Simulation summary

MgO(100) after 5.7 per nm² O-to-2 F replacements on the bare surface, recoil ejection of Mg from the surface, kick along the outward normal to Mg, 1 Mg-O and 4 Mg-F bonds to the surface, 0.16 Å below the highest atom, 1.41 nm² cell at 0 K | r2SCAN+rVV10 on r2SCAN geometries (remark: not checked against measurements) | rigid dissociation energy for loss of neutral Mg (no atoms relaxed): 12.10 eV